Formula & Case & Theory & Remark & Result \\
\hline
Ge(111):H (1 H per top Ge) & etch step (*Ge)SiH2F + HF(g) + H2O(g) → *GeH + H2O(g) + SiH2F2(g) (HF breaking the last Si-Ge back bond, with H2O as the proton's relay), 1.25 nm² cell & r2SCAN+rVV10 & not checked against measurements & co-adsorption energy of both molecules before reaction (negative if bound) -0.81 eV; reaction energy (from the separated reactants to the separated products) -1.17 eV; reaction energy (from the separated reactants to the adsorbed products, before desorption) -1.58 eV; desorption energy of both gaseous products 0.41 eV \\
α-cristobalite SiO2(101) with 4.9 single silanols per nm² & reaction O-H* + SiCl4 + MeNH2 → O-SiCl3* + MeNH2·HCl (first ligand exchange), 1.63 nm² cell & HSE06-D3(BJ)//r2SCAN+rVV10 & not checked against measurements & co-adsorption energy of both molecules before reaction (negative if bound) -1.39 eV; reaction energy (from the separated reactants to the separated products) -1.00 eV; reaction energy (from the separated reactants to the separated products, at the best site found) -1.18 eV; reaction energy (from the separated reactants to the adsorbed products, before desorption) -2.57 eV; desorption energy of the gaseous product 1.57 eV \\
Si₀.₅Ge₀.₅(100) with each Si–Ge dimer capped by OH at Si and H at Ge, alternating sides along the row & etch step (*GeH)(*Si)2Si(OH) + HF(g) + HF(g) → (*Si)2SiF(OH) + *GeH2 + HF(g) (HF breaking the Si-Ge dimer bond, with a second HF as the proton's relay), at the Si that starts bonded to O at 1.66, Si at 2.35, Si at 2.36 and Ge at 2.47 Å, whose 2.47 Å bond breaks, 1.22 nm² cell & RPBE//r2SCAN+rVV10 & not checked against measurements; one random arrangement of the alloy & co-adsorption energy of both molecules before reaction (negative if bound) -0.67 eV; reaction energy (from the separated reactants to the separated products) -0.87 eV; reaction energy (from the separated reactants to the separated products, at the best site found) -0.92 eV; reaction energy (from the separated reactants to the adsorbed products, before desorption) -1.01 eV; desorption energy of the gaseous product 0.14 eV \\
NH₂/NH-terminated β-Si₃N₄(0001) (6.0 NH₂/nm², 6.0 NH/nm²) & etch step (*N)2(*NH)SiH + HF(g) + H2O(g) → (*N)2SiHF···*NH2 + H2O(g) (HF adding across the Si-N back bond (to *NH), with H2O as the proton's relay), 1.50 nm² cell & HSE06-D3(BJ)//r2SCAN+rVV10 with a CCSD(T) cluster correction & not checked against measurements & co-adsorption energy of both molecules before reaction (negative if bound) -1.30 eV \\
Si(111), with one Br on each top Si atom & etch step (*Si)3SiBr + H2O(g) + H2O(g) → (*Si)3Si(OH) + HBr(g) + H2O(g) (H2O replacing Br, with a second H2O as the proton's relay), 1.15 nm² cell & r2SCAN+rVV10 & not checked against measurements & co-adsorption energy of both molecules before reaction (negative if bound) -0.54 eV; reaction energy (from the separated reactants to the separated products) 0.06 eV; reaction energy (from the separated reactants to the adsorbed products, before desorption) -0.76 eV; desorption energy of both gaseous products 0.82 eV \\
fluorine-covered rutile TiO₂(110) slab with 5.2 atop and 5.2 bridge-site F atoms per nm² & etch step *TiF + *O + HF(g) + H2O(g) → *TiF-F + *O-H + H2O(g) (HF splitting its H-F bond over TiF and O, with H2O as the proton's relay), 1.15 nm² cell & ωB97M-V//r2SCAN+rVV10 & not checked against measurements; sensitive to the slab's thickness; the surface is metastable, as it has a lower form & co-adsorption energy of both molecules before reaction (negative if bound) -0.79 eV; reaction energy (from the separated reactants to the separated products) 0.75 eV \\
hydroxylated rutile SnO2(110), with 4.7 terminal OH and 4.7 bridging OH per nm² & etch step *Sn + *OH + HCl(g) + H2O(g) → *Sn-Cl + H2O(g) + H2O(g) (HCl turning OH into H2O, with H2O as the proton's relay), 1.29 nm² cell & r2SCAN+rVV10 & not checked against measurements; sensitive to the slab's thickness & co-adsorption energy of both molecules before reaction (negative if bound) -1.05 eV; reaction energy (from the separated reactants to the separated products) -0.37 eV; reaction energy (from the separated reactants to the adsorbed products, before desorption) -1.44 eV; desorption energy of both gaseous products 1.07 eV \\